First-principles data

- monoclinic Ba3Sr4Mg2 (space group C2/m): DFT-r2SCAN elastic constant (C46) 0.5 GPa
- triclinic MgMo3S4 (space group P-1): DFT-r2SCAN elastic constant (C44) 38.5 GPa, elastic constant (C55) 58.9 GPa, elastic constant (C66) 35.8 GPa, elastic constant (C14) -3.0 GPa, elastic constant (C15) 11.1 GPa, elastic constant (C16) 6.3 GPa
- Zr2NbSe6 (space group C2/m): r²SCAN+rVV10 elastic constant (C11) 41.9 GPa, elastic constant (C12) 17.6 GPa, elastic constant (C13) 39.5 GPa, elastic constant (C22) 122 GPa, elastic constant (C23) 17.5 GPa, elastic constant (C33) 58.8 GPa
- monoclinic Eu3Ga4Ge6 (space group C2/m): DFT-r2SCAN elastic constant (C44) 52.0 GPa, elastic constant (C55) 43.9 GPa, elastic constant (C66) 54.5 GPa, elastic constant (C15) -2.9 GPa, elastic constant (C25) -3.1 GPa, elastic constant (C35) -1.3 GPa
- triclinic C26H22MnN12 (space group P-1): r²SCAN+rVV10 elastic constant (C24) -1.4 GPa, elastic constant (C25) 3.0 GPa, elastic constant (C26) -1.3 GPa, elastic constant (C34) 2.9 GPa, elastic constant (C35) -4.4 GPa, elastic constant (C36) 1.7 GPa
- cubic Co4PdSe8 (space group F-43m): DFT-r2SCAN elastic constant (C11) 93.1 GPa, elastic constant (C12) 65.9 GPa, elastic constant (C44) 32.6 GPa
- orthorhombic Y3Sc5 (space group Pmm2): DFT-r2SCAN elastic constant (C11) 90.7 GPa, elastic constant (C12) 21.5 GPa, elastic constant (C13) 37.7 GPa, elastic constant (C22) 89.5 GPa, elastic constant (C23) 23.4 GPa, elastic constant (C33) 92.0 GPa
- triclinic MnInCr2O6 (space group P1): r²SCAN+U elastic constant (C24) -0.1 GPa, elastic constant (C25) 5.2 GPa, elastic constant (C26) -5.5 GPa, elastic constant (C34) -14.8 GPa, elastic constant (C35) 6.7 GPa, elastic constant (C36) 1.7 GPa
- tetragonal Hf6ZnGa (space group P4/mmm): DFT-r2SCAN elastic constant (C11) 176 GPa, elastic constant (C12) 78.9 GPa, elastic constant (C13) 79.8 GPa, elastic constant (C33) 174 GPa, elastic constant (C44) 72.7 GPa, elastic constant (C66) 72.2 GPa
- monoclinic PtCu2Au8 (space group C2/m): DFT-r2SCAN elastic constant (C46) 6.0 GPa
- monoclinic MnSc3O7 (space group P2_1): r²SCAN+U elastic constant (C44) 97.5 GPa, elastic constant (C55) 87.5 GPa, elastic constant (C66) 98.7 GPa, elastic constant (C15) -28.6 GPa, elastic constant (C25) 0.2 GPa, elastic constant (C35) -16.6 GPa
- MoSeCl3 (space group C2/c): r²SCAN+U+rVV10 elastic constant (C44) 5.6 GPa, elastic constant (C55) 20.2 GPa, elastic constant (C66) 3.0 GPa, elastic constant (C15) -4.1 GPa, elastic constant (C25) -1.9 GPa, elastic constant (C35) -10.7 GPa